Compound	Symmetry	Method	Result
Ba2InUO6	I4/m, No. 87	r2SCAN+U	electron mass (in the ab plane) 1.5 m_e; electron mass (along c) 20 m_e
TlVBr4	C2/m	r2SCAN+U+rVV10	electron mass (along c) 0.95 m_e; electron mass (along b) 6.1 m_e
C17H15ClCuN2O2	P-1, No. 2	r2SCAN+rVV10	electron mass (along c) 30 m_e
C2H3AgN4	C2/c, No. 15	r2SCAN+rVV10	electron mass (at 15° from c) 1.3 m_e; electron mass (along b) 2.2 m_e; electron mass (at 15° from the normal to the bc plane) 2.4 m_e
Pb3Fe2(PO4)4	P21/c, No. 14	r2SCAN+U	electron mass (along c) 29 m_e
La18Ni12O41	Cm	r2SCAN+U	electron mass (at 4° from [10−1]) 0.62 m_e; electron mass (at 23° from the normal to the ab plane) 0.81 m_e
RaHCl	P4/nmm	r2SCAN+rVV10	electron mass (in the ab plane) 0.46 m_e; electron mass (along c) 0.72 m_e
GaP2O6F	C2/c, No. 15	DFT (r2SCAN)	electron mass (at 29° from [101]) 0.53 m_e; electron mass (at 21° from [10−1]) 0.60 m_e; electron mass (along b) 0.68 m_e
Mg2SnI6	C2/m, No. 12	r2SCAN+rVV10	electron mass (normal to the bc plane) 0.52 m_e; electron mass (along b) 0.73 m_e; electron mass (along c) 2.0 m_e
C4H10CdCl4F6N2	C2/c, No. 15	r2SCAN+rVV10	electron mass (along c) 0.57 m_e; electron mass (along b) 0.59 m_e; electron mass (normal to the bc plane) 42 m_e
RbTlSO4	Cmcm	DFT (r2SCAN)	electron mass (along c) 0.34 m_e; electron mass (along a) 0.79 m_e; electron mass (along b) 1.2 m_e
C3H8ClNO4	P21/c	r2SCAN+rVV10	electron mass (at 3° from c) 0.88 m_e; electron mass (at 3° from the normal to the bc plane) 1.6 m_e; electron mass (along b) 1.8 m_e
C13H15NO4S	P21, No. 4	r2SCAN+rVV10	electron mass (along b) 2.1 m_e; electron mass (at 12° from [101]) 6.7 m_e; electron mass (at 16° from [10−1]) 42 m_e
MgRhAsO6	P-31c, No. 163	DFT (r2SCAN)	electron mass (in the ab plane) 3.2 m_e
LaInTeO6	P-31c, No. 163	DFT (r2SCAN)	electron mass (in the ab plane) 0.49 m_e; electron mass (along c) 0.59 m_e
RbSrZnF6	Imma, No. 74	DFT (r2SCAN)	electron mass (along c) 7.4 m_e; electron mass (along b) 26 m_e